Calculations on the reaction Si-CH3 + CH3OH → Si-OCH3 + CH4 of one molecule with one Si-CH3 bond in non-crystalline SiCN hydrogenated to 39 at.% H (cell formula Si36N22C28H54) (at one 1.87 Å bond picked as typical, with the attacked Si bonded to 1 H and 3 C, and the leaving C to 3 H and 1 Si at angles of 105°, 113° and 114° to the bond, at the transition state) with r2SCAN+rVV10 (remark: the glass is a bond-switching model) yield an imaginary wavenumber with the rest of the glass held still of 1087 cm-1, a distance from the attacked Si to the leaving C of 2.23 Å, a distance from the attacked Si to the molecule's O of 2.05 Å, a distance from the molecule's O to the transferred H of 1.21 Å and a distance from the leaving C to the transferred H of 1.38 Å.

With r2SCAN+rVV10, we obtain for the reaction Si-O + H2S → Si-SH + H-O of one molecule with one Si-O bond in glassy SiO2 (transition state for attack on a representative 1.62 Å Si–O bond, attacked Si coordinated by 4 O, leaving O by 2 Si at 142° to that bond) (remark: a learned potential made the glass) an imaginary wavenumber with the rest of the glass held still of 304 cm-1, a distance from the attacked Si to the leaving O of 1.91 Å, a distance from the attacked Si to the molecule's S of 2.44 Å, a distance from the molecule's S to the transferred H of 1.73 Å and a distance from the leaving O to the transferred H of 1.12 Å.